Simulation summary

When orthorhombic Ca3Ga2P4 in No. 58 (T/K = 300) is calculated with r2SCAN, the lattice thermal conductivity along the a axis within a single 100 nm grain is 1.6 W m-1 K-1, the phonon thermal conductivity in the b direction inside one 100 nm grain is 1.8 W m-1 K-1 and the c-axis κ_ph within one 100 nm crystallite is 4.0 W m-1 K-1.
When holes in Zn(HSO4)2 in P21/c is calculated with HSE06 + SOC, the thermopower at 300 K for a doping level of 1e+18 cm⁻³ is 629 μV/K, the thermopower at 300 K for a doping level of 1e+19 cm⁻³ is 431 μV/K, the thermopower at 300 K for a doping level of 1e+20 cm⁻³ is 239 μV/K and the thermopower at 300 K for a doping level of 1e+21 cm⁻³ is 87 μV/K.
When holes in Cu2O in P21/m is calculated with r2SCAN + SOC (remark: The undoped crystal's own electrons and holes change the coefficient by 10 μV/K or more up to 10²⁰ per cm³ at 300 K, up to 10²⁰ at 600 K and up to 10²¹ at 900 K, and the second set's often at heavier doping and lower temperature too. Those values, of which some even have their sign reversed, hang on the overlap, and on giving electrons and holes the same relaxation time. r2SCAN can close a real gap. HSE06 gives these bands a gap of 0.35 eV), the thermopower at 600 K for a doping level of 1e+18 cm⁻³ is -7 μV/K, the thermopower at 600 K for a doping level of 1e+19 cm⁻³ is -4 μV/K, the thermopower at 600 K for a doping level of 1e+20 cm⁻³ is 19 μV/K and the thermopower at 600 K for a doping level of 1e+21 cm⁻³ is 78 μV/K.
When orthorhombic ZnMoTeO6 in No. 18 is calculated with r2SCAN+rVV10, the F_vib(50 K) is 66 meV/atom, the F_vib(100 K) is 64 meV/atom, the F_vib(200 K) is 53 meV/atom, the F_vib(298 K) is 34 meV/atom, the F_vib(600 K) is -60 meV/atom and the F_vib(1000 K) is -239 meV/atom.
When triclinic Mg2Ta2O7 in No. 2 is calculated with r2SCAN, the static dielectric constant is 16.1.
When cubic Mg3ZnTe4 in No. 215 is calculated with r2SCAN and r2SCAN+rVV10 (remark: signs depend on the cell's orientation), the ionic Pockels tensor component r41^ion is 0.17 pm/V.
We ran r2SCAN+U on orthorhombic CaFe3O5 in No. 63 and found that its per-axis rms displacement of Ca atoms from equilibrium at 298 K is 0.079 angstrom, its per-axis rms displacement of Fe atoms from equilibrium at 298 K is 0.070 angstrom and its per-axis rms displacement of O atoms from equilibrium at 298 K is 0.075 angstrom.
When monoclinic GeSb in No. 12 (T/K = 600) is calculated with r2SCAN+rVV10, the median heat-carrier MFP is 32 nm, the median phonon group velocity (heat-carrying modes) is 1.7 km/s and the thermal-conductivity-weighted median phonon lifetime is 18 ps.